Simulation summary

With LAK + defect scattering theory, we obtain for a Li substitutional in Ta (Im-3m) a dρ_0/dc (c → 0) of 5.36 μΩ cm per at.%.
With HISS, we obtain for the K interstitial in alpha-quartz SiO2 (P3221) (net spin 1 μB at charge 0 and 0 μB at charge -1, in a metastable form at charge -1) (remark: one charge is never the lowest (negative U); this method missed its lab check) a (0/-1) CTL above the VBM of 7.37 eV and a (0/-1) CTL below the CBM of 1.60 eV.
With HISS, we obtain for regular silicon-oxygen bond near the interface of amorphous HfO2 on amorphous SiO2 (1.3 Å into the amorphous SiO2 from interface 1, total charge 0, reaction: Si-O + a free H atom → Si• + H-O) (remark: one path at one site in one model; the bonds that change differ from those named; an end point may not be fully relaxed; not checked against measurements) an energy of the initial state relative to the neutral site alone and a free H atom of 0.13 eV.
With HSE06 on r2SCAN+rVV10 geometries, we obtain for GaN in the NaCl (B1) structure containing 8.33% zinc and 8.33% hafnium on the metal sites (stress-free, one quasi-random Ga40Zn4Hf4N48 cell) (remark: not checked against measurements) a ΔEv relative to wurtzite (anion alignment) of 0.03 eV and a LUMO level relative to the wurtzite phase's LUMO, aligned at the anions of -0.74 eV.
With rev-vdW-DF2//r2SCAN+rVV10, we obtain for the reaction N-H* + Hf(MeCp)2Me(OMe) → N-Hf(MeCp)2(OMe)* + CH4 (Hf(MeCp)2Me(OMe) = methoxo(methyl)bis(methylcyclopentadienyl)hafnium) at a full inhibitor layer of acetylacetone (enol) (bound by Hacac + NH2* → C5H7O2* + NH3; 3.4 per nm²), less one molecule per cell, on a-Si3N4 slab terminated by NH2 (4.3 nm⁻²) and NH (4.3 nm⁻²) (1.16 nm² cell) (remark: not checked against measurements; an unconfirmed saddle; its edge-sharing tetrahedra may be unusually reactive; one patch of a glass that a learned potential made; the slab has a lower form) a TS energy relative to separated reactants of 1.41 eV, a ΔE‡ (from the adsorbed state) of 2.21 eV and an inhibitor-induced shift in transition-state energy (inhibited minus uninhibited surface, each at its best site) of 1.23 eV.
With r²SCAN, we obtain for a Ga atom (bonded to 4 O; 3.48 Å from the defect) at interstitial H (charge -1; as a hydroxyl; nearest metals Zn at 2.4 Å, In at 2.6 Å, In at 2.6 Å, In at 2.9 Å and Zn at 3.2 Å) in low-density a-InGaZnO4 model with ρ = 4.75 g·cm⁻³ (remark: not checked against measurements; a learned potential made the glass; it may ionize in a larger cell; metals trap two of the electrons, and in HSE06 such forms are almost never as stable as charge +1; without the cell's charged background, about 0.2 eV higher per unit of positive charge; with the core hole its sign may differ) a Ga 1s XPS binding energy shift (initial-state approximation) referenced to the mean of all Ga sites in the defect-free film of -0.38 eV and an initial-state Ga 1s core-level binding energy shift relative to the same atom in the defect-free structure of -0.14 eV.
Calculations on gaseous RuCl(NH2) (name: amidochlororuthenium) with binary-encounter-Bethe (BEB) theory on Hartree-Fock orbitals with an ωB97M-V threshold (remark: not checked against measurements; its ionization threshold is unsure; Hartree-Fock's electronic state may differ from DFT's) yield a σ_ion (total, electron impact, 70 eV) of 10.8 Å², a σ_ion (total, electron impact, 100 eV) of 10.6 Å², a σ_ion (total, electron impact, 200 eV) of 8.48 Å², a σ_ion (total, electron impact, 500 eV) of 5.04 Å² and a σ_ion (total, electron impact, 1000 eV) of 3.07 Å².
Calculations on the reaction Si2H6* → 2 SiH3* on Si-terminated ZrSi2(021) (axes c < a < b) with optB88-vdW//rev-vdW-DF2 (remark: the same calculation in rev-vdW-DF2 missed its lab check; a pose with a barely broken bond is lower; DFT didn't follow the whole path) yield an ETS − EIS, with the adsorbed reactant as initial state of 0.10 eV.
Calculations on an O atom (bonded to 3 Ga; 2.68 Å from the defect) at an O vacancy (charge 0; the missing O was bonded to 2 Ga and 1 Zn; nearest metals Zn at 1.6 Å, Ga at 1.6 Å, Ga at 1.6 Å, Ga at 3.1 Å and Ga at 3.3 Å) in amorphous phase of In-Ga-Zn-O with 1:2:1 cation stoichiometry with r²SCAN (remark: such values missed their lab check; a learned potential made the glass) yield a C_Q(¹⁷O) of 6.54 MHz and an EFG asymmetry parameter η of 0.15.
With rev-vdW-DF2, we obtain for Cu adatom defect on a suspended 1T-SnS2 monolayer (remark: such values missed their lab check) a (+2/+1) CTL above the VBM of -0.81 eV, a (+2/+1) CTL below the CBM of 2.29 eV, an ε(+2/+1) − E_vac of -7.75 eV, a (+1/0) CTL above the VBM of 0.85 eV, a (+1/0) CTL below the CBM of 0.63 eV and an ε(+1/0) − E_vac of -6.10 eV.
With r2SCAN with HSE06 band edges, we obtain for the W interstitial in sinoite (Si2ON2) (remark: a lower state may be missing; spin-orbit coupling matters here, and is left out; less sure for a partly filled d or f shell; an unsure finite-size correction; a charge may not be stable; the host's gap may be too narrow) a (+2/+1) CTL above the VBM of 3.06 eV and a (+2/+1) CTL below the CBM of 3.56 eV.
Calculations on a single Cu adatom on W(110) with Ga in a quarter of its top layer with GGA-PBEsol (remark: the same calculation in r2SCAN+rVV10 missed its lab check on metal adatoms; the added element's arrangement is assumed) yield an adsorption energy relative to the free atom (negative = bound) of -3.769 eV.
With HSE06 on r2SCAN+rVV10 geometries, we obtain for monoclinic (P21/c) HfO2 with Y on 3.12% of the cation sites and Ta on 3.12% of the cation sites (stress-free, one quasi-random Hf30YTaO64 cell) (remark: not checked against measurements) a calculated energy band gap (counting any defect levels) of 5.26 eV.
Calculations on ZrIrSi (Pnma) (r2SCAN structure, axes b < a < c) with r2SCAN + spin-orbit coupling yield a ballistic-limit conductance per cross-sectional area, current crossing the (111) plane of 0.387 ×10¹⁵ S/m².
Calculations on the reaction Si-CH3 + HF → Si-F + CH4 of one molecule with one Si-CH3 bond in OSG (SiCOH) with one methyl group per three Si atoms (modeled as Si30C10O55H30) (at one 1.84 Å bond picked for a low transition state, with the attacked Si bonded to 3 O and 1 C, and the leaving C to 3 H and 1 Si at angles of 110°, 111° and 112° to the bond, in the product) with r2SCAN+rVV10 (remark: the glass is a bond-switching model) yield a Bader charge on Si at the site of attack of 3.27 e and a net Bader charge on the reacting molecule's F of -0.85 e.
With harmonic transition-state theory on r2SCAN+rVV10//rev-vdW-DF2, we obtain for the reaction Co(iPr-amd)2* → Co(CH3CH(CH3)NC(CH2)NCH(CH3)CH3)(iPr-amd)* + H* on Si-terminated CoSi2(111) precovered with 5.4 Cl per nm² (1.49 nm² cell, iPr-amd: N,N'-diisopropylacetamidinate) (remark: the same calculation in rev-vdW-DF2 missed its lab check on clean surfaces' barriers; may be too fast, as any rise to the separated fragments isn't counted; may be bound too weakly, as this method favours another spin) a log10(reaction probability per collision from the gas) at 300 °C, site blocking by the layer ignored of -6.3.
With rev-vdW-DF2, we obtain for an ordered monolayer of the thiol C6H5F9S (R-SH → RS* + H*, R = 1H,1H,2H,2H-perfluorohexyl, H* on a surface anion) on bare Cu2O(111) surface (1.61 molecules per nm², 1 per cell) (remark: a non-stoichiometric surface may be more stable; includes a rearrangement of the surface) a number of gauche defects in the tails of 0 per cell, an average number of bonds to the surface of 2 per molecule and an average distance from the adsorbate's S to the surface Cu atoms it is bonded to of 2.17 angstrom.
With DD-PBE0 on HSE06 geometries, we obtain for C on Al's site in wurtzite AlN (P63mc) (charge 0, spin 1/2, about Cs symmetry, nucleus: Al with 4 N at 1.87 to 1.94 Å, 2.76 Å from the atom with the most spin, mean of 2 alike) (remark: the isotropic part lacks core polarization) an a_iso(²⁷Al) of 16.5 MHz and a ²⁷Al dipolar hyperfine coupling b (A∥ = a_iso + 2b) of 1.56 MHz.
Calculations on MoH2(EtCp)2 adsorbed on Mo(110) with r2SCAN+rVV10//rev-vdW-DF2 (remark: the same calculation in rev-vdW-DF2 missed its lab check) yield a ΔE_ads (negative for stable adsorption) of -5.22 eV and a ΔEf (vs. Mo(s), CH4(g), H2(g)) of 10.47 eV.
Calculations on the aqueous conversion of [Al(HO2)3(H2O)3] (octahedral, singlet, ligand bound by 3 O, protonated at O ×3) to [Al(HO2)3(H2O)2] (trigonal bipyramidal, singlet, ligand bound by 3 O, protonated at O ×3) (balanced by liquid water; ligand, in any protonation state: peroxide) with PBE0-D3(BJ)/SMD//B3LYP-D4 with no outer waters (remark: not checked against measurements) yield a ΔG° at 25 °C of -11.2 kJ/mol.
With ωB97M-V/SMD//B3LYP-D4, we obtain for the oxidation of the Si–Ge bond in SiH2(GeH3)-GeH3 (a cluster model of SiGe) by aqueous H2O2 in the presence of HCl (3 further explicit waters, etchant at 1 mol/L, its parts already together, one-step oxidation) (remark: this method missed its lab check; the change with temperature is unreliable; ωB97M-V's barriers for Ge and SiGe are far above those from measured etch rates) a Gibbs energy of activation at 80 °C taken as the largest increase from the reactants or any preceding minimum of 148.5 kJ/mol and a log10(k_Eyring/s⁻¹) per bond at 80 °C with 1 mol/L pre-associated etchant of -9.1.
Calculations on O at a vacancy trap on the N sublattice of HfN (Fm-3m) (O next to 6 Hf, including the vacancy's formation, O taken from O2 gas, removed N referred to the pure element) with r²SCAN (remark: not checked against measurements) yield a solution energy without ZPE correction of -0.92 eV and an E_sol (with ZPE) of -0.90 eV.
With LDA, we obtain for layered hexagonal (held flat) GaN with B on 8.33% of the cation sites (clamped to the wurtzite phase's (0001) plane at 0% biaxial strain, one quasi-random Ga44B4N48 cell) (remark: not checked against measurements) a relative energy with respect to the wurtzite film of 497.5 meV per formula unit.
Calculations on EtCp–SiCl3 bond scission in adsorbed cyclo[C(CH2CH3)(SiCl3)CHCHCHCH] on Ni/Si-terminated NiSi(111) (both fragments adsorbed) with harmonic transition-state theory on optB88-vdW//rev-vdW-DF2 (remark: the same calculation in rev-vdW-DF2 missed its lab check on barriers; a lower path, on which other bonds change too, may exist) yield a log10 k_fwd (s⁻¹) at 200 °C of -1.8, a log10 k_fwd (s⁻¹) at 300 °C of 1.3, a log10 k_fwd (s⁻¹) at 400 °C of 3.5, a log10 of the reverse rate constant in s⁻¹ at 300 °C, per site at unit coverages of -10.9 and a log10 of the reactive sticking coefficient at 300 °C of -3.7.
With rev-vdW-DF2//r2SCAN+rVV10, we obtain for the removal of one surface atom as SiF2(g) on Si(100)-(2×1), with one H on each dimer atom, after replacing 5.1 H per nm² by F (1.18 nm² cell) (remark: not checked against measurements; an upper bound) a removal energy at the easiest site found, with any ligands taken from the surface of 4.18 eV.
Calculations on gaseous RuOBr2⁺ (doublet, cation of: dibromooxoruthenium) with B2GP-PLYP-D3(BJ)//ωB97X-D3(BJ) (remark: spin-contaminated) yield an E_elec(S = 3/2) − E_elec(S = 1/2) of 0.21 eV.
With r2SCAN+rVV10, we obtain for N2O adsorbed on bare anatase TiO2(101) (coverage 0.86 per nm², intact) a closest bonding distance of adsorbate N to surface Ti of 2.50 angstrom, a largest change in d(N–O) from the free to the adsorbed molecule of -0.011 angstrom and a largest adsorption-induced change in N-N bond length of 0.000 angstrom.
With rev-vdW-DF2, we obtain for solid Ga2(C12H18N2O2)(Me)4 (C12H18N2O2 has SMILES CC([O-])=CC(C)=NCCN=C(C)C=C(C)[O-]) (molecular crystal, space group P-1, 1 formula unit per primitive cell, hypothetical packing copied from the Al analogue) a shortest intermolecular gallium–carbon contact distance of 4.06 angstrom.
Calculations on a B substitutional on P in cubic GaP (charge -2) with r²SCAN yield a diagonal element of the isotropic on-site force-constant matrix of B of 15.0 eV/Å².
With PBEsol with a finer k-mesh on r2SCAN+rVV10 geometries, we obtain for FE Hf0.5Zr0.5O2(001) (Pca2_1) between Co-terminated CoSi2(001) plates with no voltage across them (8 cation planes thick, ordered alloy, fluorite-type CoSi2 strained to fit the film, abrupt single-domain model, polarization counted from cubic fluorite) (remark: the same calculation in HSE06 missed its lab check; the electrode is strained by up to 5.1%) an electron Schottky barrier height with polarization pointing away from the interface of 1.39 eV, a Schottky barrier for electrons ΦBn (P toward the contact) of 2.44 eV, a Φp (P pointing away from the interface) of 2.67 eV and a φBp at the interface where P points from the film into the electrode of 1.62 eV.
Calculations on a Zn atom (bonded to 4 O; 3.62 Å from the defect) at an O vacancy (charge +2; the missing O was bonded to 3 In and 1 Zn; nearest metals Zn at 1.7 Å, In at 2.6 Å, In at 2.7 Å, In at 2.8 Å and Zn at 3.2 Å) in amorphous oxide of In and Zn in the atomic ratio 1:3 with HSE06 on r2SCAN geometries (remark: such values missed their lab check; a learned potential made the glass; includes a lasting rearrangement of the glass) yield a ⁶⁷Zn quadrupole coupling C_Q (eQV_zz/h) of 17.5 MHz.
With r2SCAN+rVV10//rev-vdW-DF2, we obtain for the reaction Mo(NH3)Cl* → Mo(NH2)Cl* + H* on Mo/N-terminated β-Mo2N(001) (remark: this method puts whole depositions too far uphill; the program warned about an electronic state) a ΔE of reaction with adsorbates at infinite separation of -1.01 eV.